| Crystal | System | Functional | Remark | Reaction energy (each species adsorbed separately) [eV] |
|---|---|---|---|---|
| AlH(CH3)2* decomposition to Al(CH3)2* + H* over Al/Rh-terminated RhAl(110) with 15.8 atoms/nm² of predeposited rhodium | 1.01 nm² cell | rev-vdW-DF2 | this method puts whole depositions too far uphill; a bond is so stretched that an adsorbate may be little more than its pieces; a pose with a barely broken bond is lower; an adsorbed state may be short-lived; it may split as it lands | 0.10 |